[DFT-PBEsol] Al5Sb4As (I-4) (remark: doubtful): effective mass of electrons = 0.34 m0
[DFT (r2SCAN)] Ga5ScN6 (P3m1): effective mass of electrons = 0.20 m0